First-principles data

According to DFT-HSE06, a substitutional Os impurity at the Ga site in InGaZnO4 (P2/m) (Ga and Zn ordered in rows, charge +3, spin 1, about Cs symmetry, nucleus: Ga with 4 O at 1.83 to 1.93 Å, 3.28 Å from the atom with the most spin) has a ⁶⁹Ga quadrupole coupling constant of 18.3 MHz, an asymmetry of the EFG tensor of 0.26, an integrated spin magnetization in the atom's Voronoi volume of 0.005 electrons, a local s-channel spin population (PAW-sphere projection) of 0.002 electrons, a net p-electron spin within the atom's projector augmented-wave sphere of 0.003 electrons and a d-projected spin magnetization within the atom's PAW sphere of 0.001 electrons.